Computed values

With r2SCAN with semicore states, we obtain for an O atom (bonded to 2 In and 1 Ga at 1.89 to 2.19 Å) in non-crystalline In-Ga oxide of metal composition In:Ga = 3:1 (quenched sample no. 4, free of defects) (remark: such values missed their lab check; a learned potential made the glass) a ¹⁷O quadrupole coupling constant (C_Q) of 2.56 MHz. Calculations on an O atom (neighbours Ga at 1.84 Å (which has 4 O), Ga at 1.84 Å (4 O), Zn at 2.03 Å (4 O); 3.77 Å from the defect) at an O vacancy (charge 0; the missing O was bonded to 1 In and 2 Ga; nearest metals Ga at 1.9 Å, In at 2.2 Å, Ga at 3.0 Å, In at 3.0 Å and Zn at 3.5 Å) in amorphous InGaZnO₄ with HSE06 on r2SCAN geometries (remark: such values missed their lab check; a learned potential made the glass; includes a lasting rearrangement of the glass) yield a ¹⁷O quadrupole coupling constant (C_Q) of 5.52 MHz and an EFG asymmetry parameter η of 0.71. Calculations on an O atom (bonded to 1 In and 3 Zn at 1.96 to 2.17 Å) in non-crystalline In-Zn oxide of metal composition In:Zn = 1:1 (quenched sample no. 2, free of defects) with HSE06 on r2SCAN geometries (remark: such values missed their lab check; a learned potential made the glass; the sign means little, as η is near 1) yield a ¹⁷O quadrupole coupling constant (C_Q) of 2.17 MHz. With HSE06 on r2SCAN geometries, we obtain for an O atom (bonded to 4 In at 2.15 to 2.23 Å) in amorphous In-Ga-Zn oxide (In:Ga:Zn = 10:1:1) (defect-free, quenched sample 1) (remark: such values missed their lab check; a learned potential made the glass; the sign means little, as η is near 1) a ¹⁷O quadrupole coupling constant (C_Q) of -1.93 MHz. Calculations on an O atom (bonded to 2 Ga and 1 Zn at 1.83 to 1.98 Å) in amorphous oxide with a metal composition of In:Ga:Zn = 1:3:2 (quenched sample no. 2, free of defects) with LAK on r2SCAN geometries (remark: such values missed their lab check; a learned potential made the glass) yield a ¹⁷O quadrupole coupling constant (C_Q) of 3.60 MHz. With LAK on r2SCAN geometries, we obtain for an O atom (bonded to 1 Ga and 2 Zn; to 1 Ga and 3 Zn without the defect; 1.64 Å from the defect) at interstitial H (charge -1; as a hydroxyl; nearest metals Ga at 2.3 Å, Ga at 2.5 Å, Ga at 2.6 Å, Zn at 3.1 Å and Zn at 3.1 Å) in non-crystalline Ga-Zn oxide of metal composition Ga:Zn = 1:2 (remark: such values missed their lab check; a learned potential made the glass; metals trap two of the electrons, and in HSE06 such forms are almost never as stable as charge +1) a ¹⁷O quadrupole coupling constant (C_Q) of 3.09 MHz. With r²SCAN, we obtain for an O atom (bonded to 3 Zn at 1.85 to 1.94 Å) in non-crystalline In-Zn oxide of metal composition In:Zn = 1:3 (quenched sample no. 4, free of defects) (remark: such values missed their lab check; a learned potential made the glass; the sign means little, as η is near 1) a ¹⁷O quadrupole coupling constant (C_Q) of 2.16 MHz and an EFG asymmetry parameter η of 0.97. Calculations on an O atom (bonded to 1 In and 2 Ga at 1.88 to 2.09 Å) in non-crystalline In-Ga oxide of metal composition In:Ga = 1:5 (quenched sample no. 1, free of defects) with HSE06 on r2SCAN geometries (remark: such values missed their lab check; a learned potential made the glass) yield a ¹⁷O quadrupole coupling constant (C_Q) of 6.12 MHz. With r²SCAN, we obtain for an O atom (bonded to 2 Ga and 1 Zn; to 3 Ga without the defect; 3.89 Å from the defect) at interstitial H (charge +1; as a hydroxyl; nearest metals Ga at 2.5 Å, Ga at 2.5 Å, Zn at 2.5 Å, Zn at 2.5 Å and Ga at 2.6 Å) in non-crystalline Ga-Zn oxide of metal composition Ga:Zn = 5:1 (remark: such values missed their lab check; a learned potential made the glass; includes a lasting rearrangement of the glass; the sign means little, as η is near 1) a ¹⁷O quadrupole coupling constant (C_Q) of -4.94 MHz and an EFG asymmetry parameter η of 0.97. Calculations on an O atom (bonded to 3 In and 1 Zn at 1.96 to 2.31 Å) in amorphous oxide with a metal composition of In:Ga:Zn = 3:1:2 (quenched sample no. 6, free of defects) with r2SCAN with semicore states (remark: such values missed their lab check; a learned potential made the glass) yield a ¹⁷O quadrupole coupling constant (C_Q) of 2.43 MHz. Calculations on an O atom (bonded to 1 Ga and 2 Zn; 3.88 Å from the defect) at an O vacancy (charge +2; the missing O was bonded to 2 In and 2 Zn; nearest metals Zn at 2.0 Å, In at 2.4 Å, In at 2.4 Å, Zn at 3.0 Å and Ga at 3.4 Å) in amorphous oxide with a metal composition of In:Ga:Zn = 1:1:2 with HSE06 on r2SCAN geometries (remark: such values missed their lab check; a learned potential made the glass; includes a lasting rearrangement of the glass) yield a ¹⁷O quadrupole coupling constant (C_Q) of 4.91 MHz. With r²SCAN, we obtain for an O atom (bonded to 4 In at 2.17 to 2.27 Å) in amorphous In₂O₃ (quenched sample no. 4, free of defects) (remark: such values missed their lab check; a learned potential made the glass) a ¹⁷O quadrupole coupling constant (C_Q) of 2.62 MHz and an EFG asymmetry parameter η of 0.64. With r²SCAN, we obtain for an O atom (bonded to 4 Zn; to 1 In and 3 Zn without the defect; 3.00 Å from the defect) at an O vacancy holding one H (charge -1; as H on metal; the missing O was bonded to 1 Ga and 3 Zn; nearest metals Ga at 1.7 Å, Zn at 2.0 Å, Zn at 2.5 Å, Zn at 2.6 Å and Zn at 3.3 Å) in amorphous oxide with a metal composition of In:Ga:Zn = 1:1:4 (remark: such values missed their lab check; a learned potential made the glass; it may ionize in a larger cell; metals trap two of the electrons, and in HSE06 such forms are almost never as stable as charge +1; includes a lasting rearrangement of the glass) a ¹⁷O quadrupole coupling constant (C_Q) of 3.31 MHz and an EFG asymmetry parameter η of 0.85. With r²SCAN, we obtain for an O atom (bonded to 1 In and 3 Zn at 1.95 to 2.14 Å) in amorphous In-Ga-Zn oxide (In:Ga:Zn = 5:1:6) (defect-free, quenched sample 4) (remark: such values missed their lab check; a learned potential made the glass) a ¹⁷O quadrupole coupling constant (C_Q) of -2.47 MHz and an EFG asymmetry parameter η of 0.41. Calculations on an O atom (bonded to 1 In and 2 Ga; 2.11 Å from the defect) at interstitial H (charge -1; as a hydroxyl; nearest metals Zn at 2.5 Å, Ga at 2.5 Å, In at 2.7 Å, Ga at 2.8 Å and Ga at 2.8 Å) in amorphous oxide with a metal composition of In:Ga:Zn = 2:2:1 with LAK on r2SCAN geometries (remark: such values missed their lab check; a learned potential made the glass; metals trap two of the electrons, and in HSE06 such forms are almost never as stable as charge +1) yield a ¹⁷O quadrupole coupling constant (C_Q) of 4.01 MHz. Calculations on an O atom (bonded to 2 In and 1 Ga; 2.65 Å from the defect) at an O vacancy (charge +2; the missing O was bonded to 3 In; nearest metals In at 2.6 Å, In at 2.6 Å, In at 2.7 Å, In at 3.1 Å and In at 3.5 Å) in amorphous oxide with a metal composition of In:Ga:Zn = 3:1:1 with LAK on r2SCAN geometries (remark: such values missed their lab check; a learned potential made the glass) yield a ¹⁷O quadrupole coupling constant (C_Q) of 4.24 MHz.